DFT results

Formula, Space group, Case, Method, Remark, Result
RbBrCl2, "R-3m, rhombohedral", -, PBE0, -, calculated widest gap near the Fermi level 4.390 eV; calculated gap between filled and empty levels 4.390 eV
SnMgSi2O7, "C2, monoclinic", "Al incorporated on the Si sublattice, 1 in 6", r2SCAN meta-GGA, -, net spin moment of the cell 1 μB; largest spin moment on one atom 0.379 μB
Ag5Pt4, "I4/mmm, tetragonal", "Cu incorporated on the Pt sublattice, 1 in 12", r2SCAN meta-GGA, -, density of states within about 0.4 eV of the Fermi level 0.522 states/eV per atom
Cr2CaBa2O6, "I4/mmm, tetragonal", "neutral Ba vacancy, 44-atom cell, from the pure elements", r2SCAN meta-GGA, -, formation energy 5.55 eV
Sc2AsSb, "P4/mmm, tetragonal", -, DFT (PBEsol), -, volume 22.2 Å³/atom
AlW4Se8, "F-43m, cubic", "(001) facet, 15.2 Å film", MGGAC, -, work function 4.84 eV
RhGa4, P-421c, -, OFR2, doubtful: it includes the strain energy of another functional's geometry, formation energy -0.28 eV/atom
Mo3W5, "R32, rhombohedral", "(10-10) facet, 4.1 Å film", DFT (PBEsol), -, work function 4.41 eV
Ga2AlZn3Au3Ti3, "P-1, triclinic", -, HSE06 hybrid DFT, -, formation energy -0.36 eV/atom
LaKO2, "P6_3/mmc, hexagonal", "neutral O vacancy, 32-atom cell", AM05, -, calculated widest gap near the Fermi level 2.704 eV; calculated gap between filled and empty levels 0.390 eV
GaCr4AuS8, "F-43m, cubic", -, TASK, not the ground state, calculated widest gap near the Fermi level 0.787 eV; calculated gap between filled and empty levels 0.787 eV
MnTaTi4, "C2/m, monoclinic", -, DFT (PBEsol), -, density of states within about 0.2 eV of the Fermi level 0.973 states/eV per atom
Mo2SSe2Te, "P-6m2, hexagonal", "P incorporated on the S sublattice, 25% P", optB88-vdW, doubtful, net spin moment of the cell 0.003 μB; largest spin moment on one atom 0.001 μB
Cu3SrO4, "P4/mmm, tetragonal", "neutral Cu vacancy (site 1 of 2), 32-atom cell, from the pure elements", r2SCAN meta-GGA, -, formation energy 2.06 eV
Al5N2PAs2, "Imm2, orthorhombic", -, DFT (PBEsol), -, formation energy -0.64 eV/atom
HgZnSn4Pb2Se8, "C2/m, monoclinic", -, PET-OMat-S (machine-learned potential), -, elastic Debye temperature 166.8 K
Ta2LuYO8, "I-4, tetragonal", -, revTPSS, -, mean electron effective mass 1.91 m_e
MgCs2Br2Cl2, "I4/mmm, tetragonal", -, MACE-MPA-0+D3(BJ) (machine-learned potential), -, formation energy -2.10 eV/atom
Bi2MnMgS4Br2, "C2/m, monoclinic", "(100) facet, 12.5 Å film", r2SCAN+rVV10, not the ground state; doubtful: it includes the strain energy of another functional's geometry, surface energy 0.53 J/m2
AlAg, "Fd-3m, cubic", "(001) facet, 4.0 Å film", DFT-LDA, "doubtful: the k-mesh, or the interpolation on it, may be too coarse", density of states within about 0.2 eV of the Fermi level 0.449 states/eV per atom
Sc2SiGeO7, "P2_1, monoclinic", -, r2SCAN meta-GGA, -, density 3.829 g/cm³; mean distance to the nearest neighbour 1.749 Å; lattice constant a 4.812 Å; lattice constant b 10.29 Å; lattice constant c 5.335 Å; β of the conventional cell 96.48 °
BiSr5As2, "Fmmm, orthorhombic", "Ni incorporated on the As sublattice, 1 in 8", r2SCAN meta-GGA, doubtful, density of states within about 0.4 eV of the Fermi level 0.150 states/eV per atom; net spin moment of the cell 3 μB
Bi4Mg4Na2KCs, "I4mm, tetragonal", -, r2SCAN meta-GGA, -, mean electron effective mass 0.09 m_e
Pt2BaAs2, "I4/mmm, tetragonal", "(100) facet, 8.9 Å film", DFT (PBEsol), -, surface energy 0.91 J/m2